Computed values

Crystal, Symmetry, System, Functional, Result
TlZnCl3, Cc, -, r²SCAN, a 8.535 angstrom; unit-cell edge length b 10.01 angstrom; unit-cell parameter c 6.988 angstrom
Ti2TaNbO8, Cm, "Cl substituting for O (site 1 of 8), 1 in 32", r²SCAN, a 12.28 angstrom; unit-cell edge length b 3.910 angstrom; unit-cell parameter c 6.603 angstrom; relative change in volume per atom -0.250 %
FeCo2Si, "Fm-3m, No. 225", "tin substitutional on silicon (SnSi), 1-in-8 replacement", r²SCAN, a 5.649 angstrom; mean dopant-site bond length (CN = 8) 2.534 angstrom; relative change in volume per atom 2.665 %
PbInPt2Ba2Ge4, "P4mm, No. 99", -, r²SCAN, a 4.721 angstrom; unit-cell parameter c 10.74 angstrom; mass density 8.856 g/cm3; average distance from each atom to its closest neighbor 2.783 angstrom; Pb–neighbour distance averaged over the 5 closest atoms 2.890 angstrom
Sr4PBiO, "I4mm, No. 107", "tin substitutional on bismuth (SnBi), 1-in-5 replacement", r²SCAN, a 4.881 angstrom; unit-cell parameter c 17.36 angstrom; mean dopant-site bond length (CN = 9) 3.508 angstrom; relative change in volume per atom 0.092 %
AgTi, -, "(101)-oriented film, around 14 Å in thickness", GGA-PBEsol, a 2.867 angstrom; unit-cell edge length b 8.572 angstrom; average distance from each atom to its closest neighbor 2.792 angstrom; height difference Δz between the highest and lowest atoms 12.76 angstrom
CoP2O7, "C2, No. 5", "sulfur substitutional on oxygen (SO) (site 1 of 4), 1-in-21 replacement", r²SCAN, a 6.719 angstrom; unit-cell edge length b 7.865 angstrom; unit-cell parameter c 4.525 angstrom; mean dopant-site bond length (CN = 2) 2.128 angstrom; relative change in volume per atom 3.826 %
Ga2YLa, "P4/mmm, No. 123", -, r²SCAN, a 3.671 angstrom; unit-cell parameter c 7.318 angstrom
In5TlS6, "P21/m, No. 11", -, r²SCAN, a 8.847 angstrom; unit-cell edge length b 3.946 angstrom; unit-cell parameter c 17.75 angstrom
Al3Cu6Co, "P3m1, No. 156", "lithium substitutional on copper (LiCu) (site 5 of 6), 4.17% Li substitution", r²SCAN, a 2.661 angstrom; unit-cell parameter c 20.41 angstrom; mean dopant-site bond length (CN = 12) 2.623 angstrom; relative change in volume per atom 0.325 %
Ir2NbTiY, "I-4m2, No. 119", -, r²SCAN, a 4.347 angstrom; unit-cell parameter c 10.49 angstrom; mass density 10.29 g/cm3; average distance from each atom to its closest neighbor 2.710 angstrom; minimum distance between any two atoms 2.554 angstrom
cubic Sc2O3, Ia-3, "Br substituting for O, 1 in 24", HSE, a 9.947 angstrom; mean dopant-site bond length (CN = 4) 2.558 angstrom; relative change in volume per atom 3.754 %